Relaxed structures from a DFT study of interstitial O near the interface of amorphous HfO2 on amorphous Al2O3

They can include metastable forms and reference structures, such as a clean host or a free molecule. Learned potentials proposed many of the starting structures, and made any amorphous part.

A periodic cell (Al104Hf80O317, charge +1, net moment 1 μB), relaxed in HSE06:
501
Lattice="11 11 0 -11 11 0 0 0 23.3476" pbc="T T T"
Al 3.32 7.145 0.008
O 0.767 15.519 0.147
Al 3.305 18.134 0.094
O 0.779 4.494 0.167
Hf 0.07 6.532 0.244
Hf 1.194 9.492 0.347
Hf 0.044 17.547 0.258
Hf 1.21 20.496 0.34
Hf 4.694 13.283 0.444
O 3.782 5.435 0.511
O -3.747 7.304 0.507
O -8.563 11.149 0.541
O 2.418 11.161 0.527
Hf -6.292 13.28 0.479
O -1.323 14.074 0.5
O 3.762 16.427 0.546
O -1.323 3.046 0.553
O 7.116 7.224 0.628
Hf 8.163 12.821 0.821
Hf -2.843 12.862 0.792
Hf -6.46 9.977 1.04
Hf 4.517 9.983 0.96
O 1.759 7.593 1.146
O -0.89 8.246 1.144
Hf 8.05 8.915 1.078
Hf -2.875 8.965 1.075
O 1.757 18.599 1.176
O -0.962 19.201 1.156
O 4.429 7.808 1.32
O -6.555 7.787 1.385
O -2.398 11.011 1.447
O 8.591 10.96 1.466
O -3.553 5.012 1.589
O -3.534 15.937 1.57
O 1.029 1.941 1.687
O 1.006 12.938 1.675
O -4.65 9.794 1.816
O 6.315 9.812 1.79
Hf -5.678 5.766 1.917
Hf 5.356 5.812 1.858
O -0.824 5.623 1.988
O -6.599 12.105 2.018
O 4.396 12.13 2.004
O -5.943 14.728 1.964
O 5.05 14.726 1.978
O -0.82 16.615 2.002
Hf 0.086 3.765 2.171
Hf 0.083 14.762 2.158
O 0.89 9.866 2.348
O 0.865 20.862 2.332
O 3.431 9.916 2.626
O -3.969 12.748 2.583
O 7.049 12.736 2.617
O -7.579 9.909 2.682
Hf -8.648 11.715 2.771
Hf 2.35 11.707 2.754
O 1.634 4.419 3.079
Hf 2.902 7.982 3.058
O 1.628 15.414 3.078
Hf 2.875 18.977 3.113
Hf -0.332 8.354 3.16
O -2.527 9.044 3.159
O 8.436 9.019 3.16
Hf -0.37 19.373 3.154
Hf -2.569 5.261 3.332
O 3.902 6.26 3.311
Hf -2.567 16.25 3.309
Hf -3.598 10.896 3.37
Hf 7.394 10.87 3.37
O 3.874 17.249 3.354
O -1.454 3.488 3.54
O -4.409 6.46 3.498
O -1.453 14.474 3.528
O -4.389 17.445 3.481
O 1.178 7.198 3.688
Hf -5.696 13.627 3.69
Hf 5.29 13.599 3.684
O 1.136 18.221 3.711
O -7.512 12.827 4.139
O 3.48 12.809 4.142
O -1.578 6.958 4.171
O -1.589 17.95 4.176
O -3.906 3.956 4.326
O -3.898 14.953 4.335
O 1.262 11.843 4.444
O -2.022 11.572 4.474
O 8.967 11.56 4.479
O -9.733 11.851 4.452
Hf 2.619 5.15 4.629
O -6.475 15.228 4.618
O 4.528 15.21 4.622
Hf 2.617 16.111 4.645
Hf -3.531 7.93 4.728
Hf 7.464 7.911 4.739
O -4.631 9.744 4.713
O 6.363 9.734 4.72
O 3.236 8.521 4.932
O -7.78 8.496 4.986
O -0.229 9.157 4.987
O -0.253 20.168 4.985
O -4.525 12.547 5.145
Hf -2.595 13.511 5.068
Hf 8.388 13.504 5.054
O 6.456 12.551 5.161
Hf -0.231 11.108 5.491
Hf 10.767 11.113 5.495
O 1.911 3.51 5.585
Hf -5.276 5.549 5.647
O 1.894 14.486 5.591
O -3.246 6.035 5.738
Hf -5.28 16.543 5.664
O -3.256 17.036 5.764
O -5.227 7.58 5.865
O 5.76 7.57 5.857
O 1.328 6.055 6.047
Hf -6.348 9.274 6.029
Hf 4.645 9.27 6.018
O 1.335 17.038 6.049
O -0.938 5.094 6.143
Hf -0.478 7.182 6.094
O 4.18 11.249 6.087
O -6.815 11.254 6.078
Hf -8.365 12.623 6.104
Hf 2.629 12.609 6.11
O -0.937 16.082 6.143
Hf -0.468 18.171 6.081
O -0.72 2.077 6.184
O -2.424 8.605 6.218
O 8.57 8.596 6.225
O -0.719 13.072 6.195
O 3.812 5.861 6.468
O 3.82 16.846 6.476
O -9.588 11.018 6.832
O 1.408 11.015 6.832
O -2.892 3.171 6.908
O -2.89 14.172 6.923
Hf 0.638 4.123 7.022
O -6.651 13.802 6.999
O 4.34 13.799 7.003
Hf 0.639 15.122 7.039
Hf -5.349 12.226 7.2
Hf 5.648 12.227 7.2
O 0.906 8.204 7.323
O 0.918 19.201 7.309
O -1.102 10.62 7.413
O 9.899 10.62 7.408
O -4.717 5.001 7.519
Hf -2.571 5.107 7.486
O -3.272 11.815 7.522
O 7.727 11.816 7.518
O -4.723 15.997 7.536
Hf -2.569 16.111 7.495
Hf -3.071 9.827 7.587
Hf 7.926 9.828 7.583
Hf 2.542 6.954 7.659
O -5.112 10.104 7.676
O 5.885 10.104 7.677
Hf 2.555 17.955 7.652
O 1.602 2.418 7.836
O -7.288 8.686 7.842
O 3.7 8.686 7.83
O 1.598 13.416 7.846
O -1.425 6.932 7.86
O -1.403 17.924 7.858
Hf -1.578 1.797 8.086
Hf -1.577 12.797 8.1
O -0.938 3.805 8.419
O 1.514 5.318 8.398
Hf 0.635 9.938 8.369
O -0.928 14.804 8.432
O 1.515 16.334 8.406
Hf 0.642 20.93 8.363
Hf -6.126 15.022 8.627
Hf 4.878 15.029 8.618
O -7.125 11.774 8.657
O 3.871 11.779 8.668
O -5.006 13.351 8.931
O 5.996 13.358 8.929
O 4.119 5.884 9.307
O 4.135 16.892 9.317
O -0.011 0.802 9.366
O -2.618 9.236 9.38
O 8.386 9.233 9.373
Hf -6.712 9.918 9.426
Hf 4.281 9.917 9.414
O -0.013 11.808 9.379
O -2.626 5.478 9.536
O -2.616 16.486 9.541
Hf -8.78 12.638 9.605
Hf 2.221 12.65 9.619
O 3.183 3.496 9.699
O -8.874 10.332 9.738
O 2.12 10.339 9.74
O 3.186 14.51 9.679
Hf -1.589 7.331 9.868
O 2.217 7.3 9.904
O -0.018 8.682 9.919
Hf -1.576 18.334 9.869
O 2.236 18.306 9.922
O -0.005 19.679 9.916
O -2.127 2.179 9.997
O -5.206 8.457 10.028
O 5.787 8.456 10.008
O -2.123 13.187 10.01
Hf 2.19 5.229 10.289
Hf 2.21 16.237 10.292
O -5.138 10.944 10.416
O 5.843 10.941 10.421
Hf -1.423 4.058 10.523
Hf -1.41 15.069 10.534
O 0.766 3.811 10.552
O 0.787 14.832 10.584
O -5.382 14.981 10.791
O 5.614 14.981 10.794
Hf -6.454 7.134 10.878
Hf 4.541 7.132 10.858
Hf -5.404 12.891 10.879
Hf 5.594 12.892 10.874
O -0.5 6.055 11.011
O -0.498 17.062 11.033
Hf -3.751 9.609 11.08
Hf 7.24 9.603 11.065
O -7.363 8.949 11.232
O 3.624 8.943 11.215
O -7.28 12.456 11.244
O 3.71 12.506 11.247
Hf -0.813 0.844 11.289
Hf 1.51 8.889 11.333
Hf -0.808 11.865 11.308
Hf 1.526 19.883 11.344
O -2.634 7.871 11.505
O -2.634 18.873 11.498
O 1.28 1.451 11.566
O 1.283 12.474 11.586
O -2.754 11.279 11.777
O 8.242 11.27 11.758
O 3.204 5.97 11.997
O -4.86 6.484 12.036
O 6.138 6.493 12.013
O 3.21 16.964 12.021
O -0.838 2.693 12.117
O -2.761 4.43 12.052
Al -4.492 4.74 12.061
O -0.007 10.132 12.104
O -0.83 13.724 12.124
O -2.754 15.442 12.052
Al -4.483 15.752 12.05
O -0.013 21.116 12.097
Al 0.862 3.176 12.205
Al 0.872 14.2 12.242
Al -8.273 12.215 12.715
Al 2.737 12.23 12.731
O -4.543 13.076 12.703
O 6.473 13.078 12.693
Al -0.27 6.281 12.761
O 1.101 7.457 12.808
Al -0.261 17.284 12.784
O 1.113 18.456 12.834
Al -3.523 7.324 12.981
O -4.177 9.088 13.009
O 6.816 9.088 12.991
Al -3.526 18.326 12.971
O 0.624 4.782 13.079
O 0.639 15.792 13.133
O -8.866 10.453 13.209
O 2.123 10.495 13.236
O 2.248 2.937 13.306
Al -2.887 12.337 13.331
Al 8.115 12.318 13.321
O 2.232 13.921 13.379
O -1.942 6.33 13.567
Al 2.732 6.648 13.598
O 4.254 11.658 13.632
O -1.941 17.345 13.577
Al 2.728 17.622 13.638
O -6.795 11.685 13.706
O 9.805 11.708 13.68
O -1.174 11.751 13.675
O -4.423 15.613 13.845
O -4.435 4.574 13.858
Al 0.337 10.688 13.872
Al 0.335 21.659 13.852
Al -2.641 4.532 13.961
O -7.465 8.202 14.019
O 3.528 8.229 13.985
Al -2.637 15.551 13.971
Al 5.63 12.55 14.183
Al -5.38 12.558 14.204
O -2.372 2.8 14.287
Al -7.439 10.023 14.285
Al 3.578 10.049 14.259
O -2.377 13.818 14.294
O 4.363 5.895 14.463
O -3.988 11.476 14.524
O 7.012 11.468 14.523
O 4.362 16.869 14.508
Al 1.516 4.133 14.615
O -4.257 7.302 14.75
O 6.739 7.312 14.736
Al -4.183 9.714 14.67
Al 6.827 9.7 14.656
Al 1.509 15.114 14.695
O 0.875 1.226 14.789
Al -0.78 2.113 14.88
O 0.851 12.213 14.909
Al -0.787 13.13 14.912
O 1.931 5.884 15.024
Al -6.115 7.534 15.036
Al 4.881 7.555 14.999
Al -5.627 15.639 15.107
Al 5.371 15.601 15.132
O 1.942 16.87 15.098
O -0.197 9.648 15.203
O -0.153 20.644 15.224
O -0.157 3.806 15.321
O -5.834 9.513 15.314
O 5.17 9.51 15.29
O -5.764 13.84 15.37
O 5.212 13.78 15.405
O -0.175 14.82 15.367
O -2.791 9.184 15.624
O 8.235 9.165 15.585
O -2.573 5.185 15.792
O -7.969 10.796 15.809
O 3.098 10.861 15.778
O -2.581 16.215 15.802
O 2.461 3.262 15.875
Al -2.803 7.309 15.882
Al -8.775 12.405 15.886
Al -2.786 18.292 15.863
Al 2.189 12.376 16.037
O 2.4 14.224 15.997
O -1.039 7.085 16.205
O -1.009 18.084 16.205
Al -1.684 10.425 16.335
Al 9.332 10.401 16.315
O -1.38 12.22 16.309
O 9.667 12.201 16.301
Al -0.754 5.178 16.4
Al -0.75 16.203 16.445
Al 0.039 8.463 16.488
Al 0.067 19.455 16.521
Al 2.301 6.314 16.747
O 4.277 7.348 16.657
O -6.688 7.371 16.709
Al 2.282 17.291 16.837
O -5.171 15.886 16.874
O 5.851 15.896 16.871
Al 4.335 10.311 17.001
Al -6.656 10.356 17.024
O 1.614 7.952 17.132
Al -5.493 13.458 17.135
Al 5.505 13.376 17.169
O 1.643 18.969 17.218
Al -3.375 4.635 17.301
O 0.739 5.539 17.285
O -5.733 11.793 17.259
O 7.247 13.838 17.317
Al -3.383 15.714 17.339
O 5.34 11.697 17.427
O -3.752 13.888 17.381
O 0.733 16.534 17.367
O -3.638 7.179 17.488
Al 8.506 12.636 17.518
O -3.651 18.153 17.463
O -0.66 9.709 17.62
O -2.992 10.991 17.608
O 8.009 10.966 17.568
O -8.662 12.649 17.589
Al -2.501 12.672 17.555
O -0.685 20.675 17.629
Al 2.499 3.476 17.671
O 2.501 12.57 17.743
O 3.189 5.21 17.825
Al 5.599 7.606 17.786
Al -5.375 7.65 17.826
Al 2.545 14.409 17.785
O -1.368 4.369 17.93
O 3.197 16.196 17.915
O 5.492 9.316 18
O -1.397 15.434 17.96
O -5.467 9.378 18.07
O 2.944 10.081 18.192
O -8.034 10.186 18.312
Al 4.866 4.983 18.43
O -6.655 14.173 18.383
O 4.416 14.178 18.401
Al 4.911 15.993 18.442
Al 6.801 10.309 18.638
Al 2.108 8.664 18.678
Al -4.057 10.217 18.724
Al 2.131 19.726 18.754
O 1.208 3.632 18.895
O -3.358 5.096 19.038
Al 0.157 5.118 18.954
Al -8.704 11.67 19.01
O 1.18 14.56 18.96
Al 0.169 16.059 19.035
O -1.942 2.033 19.109
O -1.839 13.083 19.107
O -3.379 16.166 19.081
O -5.665 6.593 19.179
O 5.29 6.571 19.151
Al -2.945 6.931 19.233
Al -0.294 10.388 19.217
Al 2.699 11.519 19.238
Al -0.418 21.405 19.214
Al -2.994 18.027 19.257
O 0.564 0.847 19.38
O -1.214 6.746 19.491
O -3.237 8.84 19.495
O 7.6 8.911 19.461
O 0.877 11.635 19.546
O -1.282 17.983 19.529
Al -2.16 3.805 19.561
Al -2.178 14.872 19.575
O 0.651 8.971 19.654
O 0.676 20.094 19.705
O 1.148 6.243 19.949
O 3.045 7.932 19.946
O -7.928 7.956 20.009
O 1.112 17.303 19.963
O -4.237 11.419 20.092
O 6.678 11.444 20.086
Al 0.762 2.502 20.183
O -8.375 13.018 20.17
Al 1.021 13.308 20.195
O -5.665 15.416 20.241
O 2.772 13.004 20.275
Al -7.049 14.186 20.333
O 5.376 15.434 20.253
Al 0.029 7.527 20.449
O -1.52 10.824 20.378
O 9.396 10.77 20.426
Al 3.996 14.223 20.383
O -0.629 4.013 20.518
O 3.774 10.652 20.53
Al -2.687 12.312 20.502
Al 8.236 12.274 20.536
O -0.734 15.254 20.55
Al 0.013 18.62 20.466
Al 2.713 6.302 20.777
O -7.097 10.549 20.76
O -8.379 10.998 20.848
O -3.18 14.045 20.815
Al 2.681 17.308 20.785
Al 5.739 6.092 20.945
O -3.679 6.957 20.95
O 7.87 14.056 20.879
Al -5.219 6.064 20.963
O -3.757 18.032 20.965
O 2.983 4.504 21.108
Al 3.973 8.898 21.135
O 2.998 15.545 21.115
Al -3.645 8.683 21.204
Al 7.235 8.767 21.174
Al -6.886 8.696 21.264
Al 5.271 11.316 21.254
Al -5.524 11.322 21.354
O -5.954 13.185 21.353
O 5.079 13.26 21.425
O -5.241 9.367 21.466
O 5.648 9.393 21.547
Al -4.639 14.486 21.593
O -6.61 6.932 21.739
O 4.326 6.952 21.692
Al 6.409 14.483 21.657
O 0.494 13.422 21.902
O 0.502 2.383 21.961
Al -1.435 10.681 22.123
O 0.066 8.038 22.151
Al 9.521 10.634 22.172
O 0.109 19.1 22.187
O -2.516 12.048 22.287
O 8.456 12.019 22.319
O -4.571 16.097 22.347
Al -0.61 3.823 22.406
O -4.561 5.098 22.387
O 1.954 6.323 22.42
O -2.553 9.345 22.416
O 8.367 9.306 22.437
Al -0.61 14.88 22.352
O 1.972 17.355 22.436
O -1.526 5.473 22.686
O -1.55 16.546 22.726
O -7.791 8.935 22.835
O 3.122 8.959 22.775
Al 2.528 4.549 22.89
O -10.934 10.932 22.913
O 0.099 10.958 22.878
Al 2.516 15.563 22.894
O 5.163 11.405 23.03
O -5.733 11.375 23.094
O -4.4 13.726 23.246
O -8.137 13.784 23.217
O 2.834 13.803 23.221
Al 1.382 1.54 23.298
Al -3.189 5.718 23.327
Al 1.357 12.556 23.282
O 6.621 13.733 23.317
Al -3.223 16.708 23.323

A periodic cell (Al104Hf80O317), relaxed in HSE06:
501
Lattice="11 11 0 -11 11 0 0 0 23.3476" pbc="T T T"
Al 0.954 1.165 0
O 3.005 14.153 0.008
Al -3.374 16.739 0.011
Al -3.379 5.484 0.076
O 0.716 4.589 0.152
Hf -0.214 6.633 0.199
O 0.791 15.752 0.157
O -8.744 10.96 0.412
O 2.428 11.525 0.379
Hf 4.767 13.215 0.449
Hf -6.13 13.349 0.445
Hf -0.218 17.642 0.433
O -1.274 2.902 0.588
O 3.711 5.641 0.611
O 6.753 7.209 0.632
Hf 1.259 9.832 0.565
O -1.246 14.107 0.567
O 4.036 16.691 0.633
O -4.285 7.038 0.791
Hf 8.164 12.736 0.809
Hf -2.781 12.831 0.771
Hf 4.451 10.071 1.046
Hf 7.785 8.895 1.145
Hf -3.282 9.043 1.095
Hf -6.687 10.23 1.105
O -1.521 7.964 1.196
O -1.47 18.974 1.322
O 1.113 7.907 1.383
O 4.235 7.949 1.438
O -7.148 8.233 1.432
O -2.587 10.931 1.407
O 8.472 10.871 1.432
O 1.019 19.277 1.387
O 1.034 1.959 1.593
O -3.558 16.05 1.643
O -3.628 4.961 1.741
O 1.114 13.165 1.712
Hf 5.314 5.899 1.938
O -6.876 12.229 1.868
O 6.139 9.799 2.027
O 4.384 12 2.022
O 5.037 14.564 1.96
O -5.934 14.825 1.956
O -0.898 5.544 2.08
O -4.927 9.911 2.081
O -0.877 16.612 2.082
Hf 0.061 3.784 2.18
O 2.862 9.97 2.326
O 0.329 10.238 2.287
Hf 0.022 14.841 2.257
Hf 5.218 16.535 2.315
O -4.103 12.753 2.456
O 6.989 12.727 2.562
Hf 2.366 11.946 2.794
O -7.793 10.168 2.887
Hf -8.755 11.909 2.936
Hf -0.471 8.454 2.958
O 1.615 4.378 3.145
Hf 2.741 8.018 3.111
O 1.611 15.553 3.084
Hf -0.467 19.63 3.14
O -2.701 9.122 3.181
O 8.326 9.108 3.246
Hf 2.704 19.225 3.202
O 0.491 21.425 3.237
O 3.787 6.34 3.35
O 3.687 17.478 3.33
Hf -2.527 5.273 3.437
Hf -2.62 16.319 3.409
Hf 7.334 10.919 3.499
Hf -3.709 10.978 3.481
O -4.455 17.509 3.545
O -1.455 3.456 3.562
O -4.444 6.481 3.616
O -1.466 14.509 3.585
Hf -5.641 13.738 3.701
Hf 5.422 13.627 3.757
O 0.986 18.396 3.783
O 1.046 7.339 3.877
O -1.622 7.045 4.123
O 3.558 12.948 4.146
O -7.374 12.875 4.211
O -1.658 18.031 4.17
O 4.647 15.493 4.271
O -3.911 3.915 4.394
O -1.993 11.652 4.415
O -3.903 14.948 4.354
O 8.994 11.58 4.451
O 1.323 11.963 4.473
O 1.319 1.346 4.639
O -6.444 15.337 4.628
Hf 2.611 16.238 4.644
Hf 2.633 5.167 4.674
Hf 7.448 7.948 4.806
Hf -3.499 7.976 4.772
O 3.322 8.82 4.769
O -0.313 9.223 4.889
O 6.401 9.792 4.906
O -4.511 9.814 4.996
O -4.461 12.527 5.041
O -7.753 8.542 5.074
O 6.538 12.473 5.103
Hf -2.567 13.541 5.114
Hf 8.494 13.492 5.103
O -0.424 20.092 5.157
Hf 10.893 11.09 5.281
Hf -0.217 11.124 5.432
O 1.97 14.55 5.578
O 2.072 3.587 5.73
Hf -5.224 5.602 5.692
O -3.189 6.017 5.708
Hf -5.306 16.587 5.774
O -3.272 17.008 5.75
Hf -0.389 7.234 5.944
O 5.732 7.602 5.912
O -0.902 5.042 6.016
O -5.18 7.6 5.959
O 1.338 17.059 6.038
Hf -0.441 18.203 6.026
O 1.341 6.058 6.091
Hf -6.319 9.304 6.127
Hf 4.658 9.321 6.082
O -6.749 11.282 6.138
O 4.212 11.315 6.088
Hf 2.657 12.659 6.132
O -0.947 16.046 6.073
O -0.71 2.046 6.166
Hf -8.304 12.659 6.197
O -0.697 13.109 6.196
O -2.35 8.523 6.281
O 8.482 8.485 6.377
O 3.841 16.826 6.45
O 3.79 5.984 6.478
O -9.545 10.962 6.73
O 1.426 11.043 6.793
O -2.869 3.18 6.929
O 4.473 13.887 6.892
Hf 0.657 4.155 7.031
O -2.912 14.183 6.967
Hf 0.64 15.138 6.997
O -6.523 13.866 7.065
O 0.952 8.27 7.243
Hf 5.69 12.252 7.22
Hf -5.32 12.245 7.296
O 0.966 19.197 7.311
O -1.086 10.643 7.353
O 9.91 10.63 7.374
Hf -2.484 5.114 7.455
Hf -3.069 9.833 7.527
O -3.246 11.827 7.466
O 7.749 11.849 7.488
Hf -2.536 16.127 7.496
O -4.646 5.061 7.551
Hf 7.949 9.859 7.6
O -4.707 16.05 7.626
Hf 2.513 6.983 7.717
O 5.882 10.156 7.734
Hf 2.568 17.972 7.671
O -1.251 6.848 7.808
O 3.682 8.729 7.846
O -5.102 10.132 7.798
O 1.633 13.439 7.821
O 1.59 2.397 7.863
O -7.261 8.684 7.895
O -1.305 17.86 7.86
Hf -1.515 1.763 8.059
Hf -1.552 12.8 8.095
Hf 0.652 9.977 8.337
Hf 0.654 20.953 8.298
O -0.896 3.802 8.399
O 1.518 5.328 8.434
O -0.901 14.814 8.417
O 1.545 16.319 8.375
Hf 4.939 15.068 8.608
O -7.141 11.801 8.662
O 3.891 11.844 8.661
Hf -6.034 15.002 8.767
O 6.021 13.374 8.924
O -4.968 13.283 9.059
O -2.598 9.217 9.308
O 4.163 16.903 9.3
O 0.011 0.793 9.365
O 4.147 5.869 9.365
O 8.395 9.228 9.38
Hf 4.282 9.962 9.433
O -0.007 11.823 9.36
O -2.573 5.482 9.503
Hf -6.714 9.947 9.47
O -2.605 16.486 9.539
Hf 2.207 12.684 9.632
O 3.243 14.507 9.636
O 3.208 3.5 9.71
O -8.877 10.34 9.729
O 2.129 10.383 9.721
Hf -8.796 12.658 9.658
Hf -1.523 7.309 9.799
Hf -1.545 18.335 9.85
O 2.249 7.309 9.913
O 0.023 8.69 9.873
O 2.249 18.286 9.902
O 0.011 19.678 9.873
O -2.088 2.168 9.974
O -5.2 8.452 10.04
O 5.765 8.482 10.015
O -2.095 13.19 9.998
Hf 2.201 5.211 10.314
Hf 2.24 16.217 10.261
O 5.848 10.957 10.444
O 0.814 3.737 10.549
Hf -1.398 4.037 10.502
O -5.174 10.915 10.511
Hf -1.394 15.072 10.523
O 0.85 14.778 10.556
O 5.628 14.99 10.77
Hf -6.452 7.14 10.877
Hf 4.519 7.16 10.879
Hf 5.56 12.904 10.858
O -5.374 14.938 10.869
O -0.435 6.028 10.97
Hf -3.717 9.582 11.039
Hf -5.403 12.843 11.04
O -0.47 17.036 11.01
Hf 7.244 9.587 11.067
O -7.376 8.939 11.234
O 3.606 8.985 11.228
Hf -0.814 0.839 11.287
Hf 1.501 8.899 11.34
Hf -0.83 11.882 11.317
O -7.308 12.451 11.285
O 3.681 12.511 11.255
Hf 1.508 19.891 11.327
O -2.59 7.837 11.436
O -2.611 18.859 11.494
O 1.263 1.417 11.613
O 1.27 12.451 11.594
O -2.773 11.291 11.747
O 8.244 11.256 11.746
O -2.752 4.411 12.015
Al -4.477 4.74 12.038
O 3.195 5.974 12.005
O -4.844 6.477 12.012
O 6.146 6.51 11.985
O -2.739 15.426 12.032
O 3.217 16.918 11.993
O -0.837 2.7 12.112
O -0.03 10.121 12.083
O -0.814 13.748 12.11
Al -4.457 15.779 12.059
O -0.05 21.082 12.079
Al 0.866 3.16 12.234
Al 0.889 14.189 12.238
Al -0.253 6.254 12.736
Al 2.714 12.202 12.741
O 6.456 13.035 12.665
O 1.092 7.453 12.805
Al -8.285 12.18 12.772
Al -0.252 17.263 12.766
O 1.114 18.431 12.808
Al -3.477 7.296 12.926
O -4.598 12.982 12.852
O -4.104 9.049 12.962
O 6.831 9.068 12.99
Al -3.513 18.31 12.97
O 0.66 4.773 13.076
O 0.657 15.776 13.124
O -8.905 10.386 13.171
O 2.087 10.482 13.252
Al 8.106 12.28 13.31
O 2.232 2.896 13.355
Al -2.941 12.298 13.362
O 2.224 13.888 13.393
O -1.931 6.297 13.522
Al 2.717 6.61 13.623
O 4.23 11.607 13.625
O 9.813 11.7 13.649
O -1.177 11.758 13.636
O -1.919 17.321 13.57
Al 2.709 17.561 13.606
O -6.824 11.591 13.729
O -4.427 4.539 13.82
O -4.366 15.705 13.836
Al 0.314 21.622 13.843
Al -2.634 4.493 13.935
Al 0.305 10.671 13.867
O -7.473 8.125 13.963
O 3.473 8.222 14
Al -2.606 15.538 13.971
Al 5.622 12.486 14.144
Al -7.487 9.938 14.243
O -2.39 2.758 14.272
Al 3.541 10.027 14.279
O -2.382 13.802 14.288
O 4.372 5.923 14.406
O -3.925 11.353 14.548
O 7.002 11.414 14.5
Al -5.434 12.364 14.476
O 4.359 16.801 14.488
Al -4.163 9.599 14.649
Al 1.531 4.049 14.679
O -4.249 7.287 14.701
O 6.73 7.33 14.745
Al 6.813 9.642 14.67
Al 1.497 15.08 14.708
O 0.866 1.148 14.832
Al -0.784 2.072 14.873
O 0.82 12.188 14.93
Al -0.809 13.114 14.915
Al -6.12 7.471 14.99
Al 4.839 7.562 15.005
O 1.962 5.801 15.062
Al 5.385 15.537 15.102
Al -5.605 15.692 15.065
O 1.938 16.833 15.089
O -5.845 9.421 15.241
O -0.221 9.621 15.185
O -5.767 13.943 15.24
O -0.216 20.605 15.198
O -0.183 3.769 15.286
O 5.144 9.472 15.296
O 5.235 13.705 15.367
O -0.194 14.817 15.377
O -2.784 9.113 15.641
O 8.21 9.144 15.638
O -2.581 5.152 15.756
O -8.075 10.631 15.779
O 3.077 10.837 15.811
O -2.579 16.203 15.828
Al -2.803 7.244 15.858
Al -2.815 18.275 15.896
O 2.367 3.118 15.979
Al -8.826 12.266 16.019
O 2.373 14.18 16.006
Al 2.145 12.346 16.071
O -1.037 7.041 16.153
O -1.041 18.079 16.234
Al -1.729 10.394 16.34
Al 9.322 10.373 16.348
O -1.423 12.187 16.295
O 9.658 12.162 16.292
Al -0.779 5.129 16.383
Al 0.01 8.433 16.47
O -5.774 11.808 16.515
Al -0.76 16.199 16.482
Al 0.052 19.443 16.494
O 4.195 7.302 16.649
O -6.701 7.362 16.672
Al 2.267 6.237 16.804
O -5.205 15.945 16.846
O 5.89 15.869 16.802
Al 2.294 17.274 16.814
Al -6.641 10.294 16.882
Al -5.506 13.463 16.951
Al 4.269 10.252 17.057
Al 5.523 13.267 17.121
O 1.63 18.953 17.145
O 1.568 7.907 17.161
Al -3.362 4.544 17.277
O 0.682 5.49 17.29
O 7.249 13.75 17.317
O -3.767 13.86 17.297
Al -3.47 15.696 17.311
O -3.652 7.142 17.446
O 0.732 16.57 17.39
O 5.368 11.584 17.463
Al -2.537 12.639 17.549
Al 8.543 12.6 17.543
O -3.705 18.113 17.474
O -0.657 9.713 17.608
O 8.015 10.932 17.597
O -3.025 10.957 17.625
O -0.608 20.704 17.641
O -8.557 12.489 17.732
Al 2.556 3.32 17.787
Al 5.518 7.502 17.787
Al -5.372 7.651 17.772
O 2.443 12.543 17.784
Al 2.594 14.379 17.789
O -1.456 4.245 17.87
O 3.118 5.123 17.902
O 3.191 16.182 17.896
O 5.415 9.221 18.03
O -5.403 9.418 17.99
O -1.351 15.437 18.01
O -7.946 10.117 18.249
O -6.57 14.089 18.163
O 4.426 14.135 18.188
O 2.861 10.084 18.255
Al 4.905 15.905 18.354
Al 4.787 4.832 18.477
Al 6.73 10.283 18.593
Al 2.108 19.739 18.641
Al 1.995 8.664 18.702
Al -3.995 10.145 18.82
O 1.095 3.516 18.871
Al 0.131 5.041 18.945
O -3.43 4.988 19.031
O 1.209 14.584 18.974
Al 0.193 16.062 19.047
O -1.836 1.937 19.131
O -5.62 6.521 19.078
O -1.841 13.073 19.087
O -3.436 16.093 19.064
O 5.216 6.473 19.154
O -1.282 6.587 19.244
Al -3.014 6.84 19.18
Al -0.347 10.396 19.229
Al -3.062 17.977 19.239
Al -8.327 11.616 19.274
Al 2.631 11.558 19.293
Al -0.312 21.397 19.255
O 7.56 8.875 19.439
O -3.21 8.729 19.518
O -1.338 17.89 19.487
Al -2.169 3.735 19.557
O -10.157 11.655 19.631
O 0.807 11.666 19.625
Al -2.164 14.861 19.555
O 0.527 8.938 19.682
O 0.689 20.001 19.721
O 1.057 6.27 19.916
O -7.946 7.986 19.898
O 2.948 8.012 20.003
O -4.26 11.513 20.014
O 6.666 11.416 20.083
O 1.092 17.272 20.117
Al 0.888 2.391 20.228
Al 0.93 13.369 20.23
O 5.207 15.352 20.208
Al -0.202 7.443 20.291
O -1.649 10.765 20.32
O 2.7 13.09 20.334
O -8.317 13.156 20.272
O 9.417 10.656 20.424
O -5.898 15.366 20.354
Al -0.078 18.554 20.419
O -7.208 10.839 20.518
Al 8.265 12.178 20.511
Al -2.708 12.316 20.492
O -0.698 4.023 20.578
O 3.723 10.741 20.568
O -0.721 15.2 20.589
Al 3.804 14.344 20.706
Al -5.23 5.982 20.83
O 7.787 13.93 20.786
O -3.168 14.055 20.795
Al 5.617 6.072 20.933
Al 2.526 6.461 20.856
O -3.689 6.846 20.921
Al -6.93 9.078 20.852
Al 2.695 17.477 20.896
O -3.841 17.983 20.938
Al 7.147 8.717 21.13
Al 3.891 8.992 21.142
O -5.257 9.454 21.082
Al -7.294 14.275 21.076
O 2.728 4.751 21.224
Al -3.776 8.558 21.22
Al -5.636 11.364 21.238
Al 5.279 11.286 21.254
O 5.586 9.399 21.449
O 2.892 15.73 21.351
O -6.57 6.901 21.531
O -5.882 13.202 21.486
Al -4.623 14.498 21.549
O 4.97 13.259 21.55
Al 6.376 14.402 21.6
O 4.285 7.037 21.705
O -0.563 7.666 21.948
O 0.489 2.294 22.02
O 0.555 13.516 21.999
Al -1.577 10.509 22.061
O -0.102 19.043 22.137
Al 9.421 10.457 22.171
O -4.634 5.005 22.298
O 8.486 11.944 22.3
O -2.425 12.045 22.274
O -4.66 16.089 22.337
Al -0.627 3.785 22.433
Al -0.594 14.963 22.408
O -7.542 9.068 22.533
O 8.195 9.223 22.478
O -2.798 9.323 22.457
O 1.877 6.66 22.579
O -0.012 10.504 22.695
O 2.173 17.84 22.691
O -1.734 5.281 22.836
O 3.139 9.088 22.846
O -1.667 16.577 22.794
O -0.009 21.672 22.9
Al 2.46 4.781 23.011
O -7.733 14.152 22.954
O -5.694 11.336 23.057
O 5.29 11.33 23.053
Al 2.604 15.94 23.125
Hf 1.451 20.174 23.061
Al -6.992 7.365 23.226
O -4.232 13.801 23.244
Al 3.433 7.289 23.303
O -4.919 8.014 23.263
Al 1.603 13.032 23.338
O 6.667 13.716 23.295
